Co3Ni [Imm2, no. 44]
functional: SevenNet-l3i5 (machine-learned potential)
elastic Debye temperature θD: 412.7 K

Pb3CdTe2Se2 [Cm, no. 8], (1,1) superlattice
functional: MACE-MPA-0 (machine-learned potential)
elastic Debye temperature θD: 151.5 K

Fe2PdPtNi4 [Pmm2, no. 25], (1,1) superlattice
functional: MACE-MPA-0 (machine-learned potential)
elastic Debye temperature θD: 416.0 K

AlInMnNi [P4mm, no. 99], (1,1) superlattice
functional: PET-OMat-S (machine-learned potential)
elastic Debye temperature θD: 383.1 K

InAlPSb [P3m1]
functional: MACE-MPA-0 (machine-learned potential)
elastic Debye temperature θD: 264.6 K

ordered Mg0.5Cd0.5GeAs2 [I-4, no. 82], (1,1) superlattice
functional: MACE-MPA-0 (machine-learned potential)
elastic Debye temperature θD: 232.1 K

In6PNAs4 [Pmm2, no. 25], (1,1) superlattice
functional: SevenNet-l3i5 (machine-learned potential)
elastic Debye temperature θD: 237.2 K

In4Ga2Sb3As3 [Pmn21, no. 31], (2,2) superlattice
functional: PET-OMat-S (machine-learned potential)
elastic Debye temperature θD: 223.9 K

Nb2PSbS2 [Cm, no. 8]
functional: PET-OMAD-S (machine-learned potential)
elastic Debye temperature θD: 355.5 K

Mn2Al2SiGe [P4mm], 1 + 1 superlattice
functional: SevenNet-0 (machine-learned potential)
elastic Debye temperature θD: 292.2 K

WTeO6 [R32, no. 155], (2,2) superlattice
functional: PBEsol
elastic Debye temperature θD: 530.5 K

Mo6AlIr [Pm-3], 1 + 1 superlattice
functional: PET-MAD-S 1.6 (machine-learned potential)
elastic Debye temperature θD: 437.8 K

TiPtSiGe [Pm], 1 + 1 superlattice
functional: PET-OMAD-S (machine-learned potential)
elastic Debye temperature θD: 314.6 K

ZrWSn2Se4S4 [C2/m, no. 12], (1,1) superlattice
functional: PET-OMat-S (machine-learned potential)
elastic Debye temperature θD: 209.6 K

ordered Hf0.25Ti0.25Zr0.5N [Cm, no. 8], (1,1) superlattice
functional: PET-OMat-S (machine-learned potential)
elastic Debye temperature θD: 586.0 K

BaSrZrSnO6 [P4mm], 1 + 1 superlattice
functional: rigid-ion Morse (force field)
elastic Debye temperature θD: 541.0 K

PdCoSi2 [Pmmn, no. 59]
functional: SevenNet-l3i5 (machine-learned potential)
elastic Debye temperature θD: 315.2 K

ordered LaPtSi0.5Ge0.5 [Imm2, no. 44], (1,1) superlattice
functional: PET-OMat-S (machine-learned potential)
elastic Debye temperature θD: 184.2 K

Au3CuSb4 [P2/m, no. 10]
functional: PET-OMAD-S (machine-learned potential)
elastic Debye temperature θD: 165.2 K

ordered GaAlSe1.5S1.5 [P1, no. 1], (1,1) superlattice
functional: PET-OMat-S (machine-learned potential)
elastic Debye temperature θD: 277.4 K

CrMoNi6 [Pmm2, no. 25], (1,1) superlattice
functional: MACE-MPA-0 (machine-learned potential)
elastic Debye temperature θD: 477.1 K

ordered InP0.5Sb0.5 [P-4m2, no. 115]
functional: PET-MAD-S 1.6 (machine-learned potential)
elastic Debye temperature θD: 229.8 K

ordered Ba0.5Sr0.5ZnNF [P4mm, no. 99], (1,1) superlattice
functional: PET-MAD-S 1.6 (machine-learned potential)
elastic Debye temperature θD: 287.9 K

ordered InP0.5Sb0.25As0.25 [Pmm2, no. 25], (1,1) superlattice
functional: PET-MAD-S 1.6 (machine-learned potential)
elastic Debye temperature θD: 241.4 K

SrPdPt [Imma], 1 + 1 superlattice
functional: PET-OMat-S (machine-learned potential)
elastic Debye temperature θD: 234.6 K

ZnSnSbAs [I212121], 1 + 1 superlattice
functional: PET-MAD-S 1.6 (machine-learned potential)
elastic Debye temperature θD: 240.9 K

MnFeNi2 [I4/mmm, no. 139]
functional: MEAM (force field)
remark: doubtful: it relaxed to a cell whose proportions differ from the given one's by over 8%
elastic Debye temperature θD: 413.1 K

TiMoSiGe [P3m1], 1 + 1 superlattice
functional: PET-OMAD-S (machine-learned potential)
elastic Debye temperature θD: 425.1 K

SnGeSi4 [Pmma, no. 51], (2,2) superlattice
functional: GFN1-xTB (tight binding)
elastic Debye temperature θD: 352.3 K

ordered Cd0.75Zn0.25S0.5Te0.25Se0.25 [Pm, no. 6], (1,1) superlattice
functional: Stillinger-Weber (force field)
elastic Debye temperature θD: 272.6 K

ordered Zr0.5Ti0.5SiN2O [P1, no. 1], (1,1) superlattice
functional: SevenNet-l3i5 (machine-learned potential)
elastic Debye temperature θD: 479.2 K

AlGaNP [Pc, no. 7], (2,2) superlattice
functional: PET-MAD-S 1.6 (machine-learned potential)
elastic Debye temperature θD: 544.8 K